freestanding (111)-oriented ZrO2 thin film 6 cation layers thick, cut from the ferroelectric orthorhombic Pca2_1 phase, polar axis c, 1 × (OH⁻ on +P face, H⁺ on −P face) per 46 Å² cell, 2 Gd on Zr sites and 1 O vacancy per cell, dopants in the central cation layers; LDA on r2SCAN+rVV10 geometries (remark: not checked against measurements; the doped film is only metastable; sensitive to the arrangement of H; its sign can depend on which middle layer the dopants took); vacuum-level offset of the doped film minus that of the undoped film (positively polarized surface relative to negatively polarized surface): 0.53 eV
freestanding (111)-oriented HfO2 thin film 6 cation layers thick, cut from the ferroelectric orthorhombic Pca2_1 phase, P ∥ c, 1×2 supercell of area 90 Å², 2 OH⁻/H⁺ adsorbate pairs on the +/− polar faces, 2 Al on Hf sites plus 1 V_O, dopants in the first cation layer at the − face; LDA on r2SCAN+rVV10 geometries (remark: not checked against measurements; includes a lasting rearrangement of the host; sensitive to the arrangement of H); vacuum-level offset of the doped film minus that of the undoped film (positively polarized surface relative to negatively polarized surface): -0.10 eV
a free-standing (001) film of 6 cation layers cut from polar orthorhombic (Pca21) ZrO2, polar axis c, 1×2 cell, with 2 × (OH⁻ added on the positive face and H⁺ added on the negative face), doped with 1 Y for Zr and 1 interstitial H per 53 Å² cell, dopants in the outermost cation layer at the polarization's positive face; r2SCAN+rVV10 (remark: not checked against measurements; includes a lasting rearrangement of the host; sensitive to the arrangement of H); vacuum-level offset of the doped film minus that of the undoped film (positively polarized surface relative to negatively polarized surface): -0.49 eV
freestanding (001)-oriented Hf0.5Zr0.5O2 thin film 6 cation layers thick, cut from the ferroelectric orthorhombic Pca2_1 phase, polarization along c, alternating Hf and Zr planes, 1×2 surface cell, 2 × (OH⁻ on +P, H⁺ on −P), 2 Dy on Hf sites and 1 O vacancy per 53 Å² cell, dopants mid-film; r2SCAN on r2SCAN+rVV10 geometries (remark: not checked against measurements; includes the doped film's leaving its phase; includes a move of the O vacancy to the surface; sensitive to the arrangement of H; its sign can depend on which middle layer the dopants took); vacuum-level offset of the doped film minus that of the undoped film (positively polarized surface relative to negatively polarized surface): -2.89 eV